Task: estimate the HSE result for LaZrTe$_{3}$ in C2/m (remark: doubtful: it includes the strain energy of another functional's geometry).
Answer: formation energy -1.40 eV atom⁻¹

Q: What does HSE give for an Au-for-Ag substitution (Au_Ag) in rhombohedral RbK2Ag3Sb2 in R-3m (1 in 12) (remark: doubtful: it includes the strain energy of another functional's geometry)?
A: The substitutional energy is -0.31 eV.